First-principles data

We ran rVV10 on Hf2H4SeS3 (Cm) (remark: doubtful: the cell may not be fully relaxed) and found that its highest zone-centre vibration of the computed cell is 4277 cm⁻¹. When AlRbSbH (#156) is calculated with r²SCAN, the highest zone-centre vibration of the computed cell is 1636 cm⁻¹. We ran r²SCAN on IrRbS2 (#160) and found that its highest zone-centre vibration of the computed cell is 363.1 cm⁻¹. We ran PET-OMat-S (machine-learned potential) on Au2Ag2La (#71) and found that its highest zone-centre vibration of the computed cell is 177.5 cm⁻¹. We ran r²SCAN on AuYS2 (#12) and found that its highest zone-centre vibration of the computed cell is 403.2 cm⁻¹. We ran HSE on yttrium(III) selenide (#70) and found that its highest zone-centre vibration of the computed cell is 231.0 cm⁻¹. We ran r²SCAN on Cs2H2TeSe (#1) and found that its highest zone-centre vibration of the computed cell is 2364 cm⁻¹. We ran PET-OMat-S+D3(BJ) (machine-learned potential) on titanium trisulfide (#11) and found that its highest zone-centre vibration of the computed cell is 543.6 cm⁻¹. We ran r²SCAN on Mg2ZnCd3O6 (P1) and found that its highest zone-centre vibration of the computed cell is 561.3 cm⁻¹ and its energy of mixing from MgZn2O3 and MgCd2O3 in the Cc structure is 11.19 meV/atom. We ran GGA-PBEsol on SnPbCa2O6 (#14) and found that its highest zone-centre vibration of the computed cell is 637.2 cm⁻¹. When Ga3In2P3Te3 (#25) is calculated with MACE-MPA-0 (machine-learned potential), the highest zone-centre vibration of the computed cell is 331.2 cm⁻¹. We ran MACE-MPA-0 (machine-learned potential) on GaAlCu2S2Se2 (#5) and found that its highest zone-centre vibration of the computed cell is 383.2 cm⁻¹ and its energy of mixing from CuAlSSe and CuGaSSe in the I212121 structure is -1.180 meV/atom.